crystal	system	functional	remark	result
amorphous InGaZnO₄ bearing 6.9 OH groups per square nanometer	surface O atom (bonded to Ga, and to Si of the adsorbate; 0.3 Å below the adsorbate-free surface's top heavy atom; one of 2 alike) beside the adsorbed product of the step O-H* + O-SiH3* → (O)2SiH2* + H2 (earlier: SiH3(NiPr2) binds at O-H and loses NiPr2 as HNiPr2), surface concentration Γ = 0.86 nm⁻²	PBEsol ΔSCF on r²SCAN+rVV10 geometries	its lab check passed, but had no case like this; one small patch, and a learned potential made the glass; the surface is metastable, as it has a lower form; the product may have lower forms	binding energy Eb of the oxygen 1s level with respect to the vacuum level of the surface without adsorbates (calibrated to one measured line) 535.73 eV; O 1s core-level shift with respect to the substrate line 1.09 eV
otherwise H-covered Si(001)-2×1	reaction SiH3* + H* → SiH2* + H2(g) (elimination from an adsorbed fragment; the group's H leaves with the other site's H, and its Si atom bonds to that site) at neighbouring atoms of two dimers in one row (Si-SiH3 and Si-H), 2.36 nm² cell	transition-state theory on r²SCAN+rVV10	not checked against measurements	log10 of the rate constant in s⁻¹ at 400 °C -10.1; log10 of the rate constant in s⁻¹ at 600 °C -4.9; log10 of the rate constant in s⁻¹ at 800 °C -1.6; log10 of the rate constant in s⁻¹ at 1000 °C 0.7
hydrogenated amorphous silicon, with 10% H (modelled as H12Si108)	one Ne atom, at one cell's bottleneck, in a ring of 8 Si atoms, centred 2.29 Å from the nearest atom of the undisturbed glass, closest contact Ne to Si 2.47 Å	r²SCAN+rVV10	a learned potential made the glass	hop distance over the barrier 6.1 Å; max. net displacement of a matrix atom in the diffusion jump 0.3 Å; activation energy for that single hop out of the shallower well (coarser computational settings) 0.58 eV; saddle-point energy of that single hop relative to its lower-energy endpoint (lower-precision settings) 1.56 eV
amorphous Al₂O₃ surface bearing 7.2 OH groups per nm²	tetrakis(dimethylamido)zirconium adsorbed, surface cell area 1.11 nm²	r²SCAN+rVV10	crowded by its periodic images; includes a surface proton's move; one patch of a glass that a learned potential made; the slab has a lower form	adsorption-induced change in cell dipole moment, positive with the positive end outward 0.12 e Å; ZPVE contribution to the adsorption energy 0.21 eV; adsorption entropy from harmonic vibrational frequencies at 250 °C and 1 bar -305 J/(mol K)